Calculated properties

Calculations on AuPS4 [I-4] with PET-OMAD-S (machine-learned potential) (remark: doubtful: it relaxed to a cell whose proportions differ from the given one's by over 8%) yield a bulk modulus of 25 GPa. Calculations on Pb2ZrSnO6 [P4mm] with revTPSS (remark: doubtful: it includes the strain energy of another functional's geometry) yield an energy of formation of -2.03 eV per atom.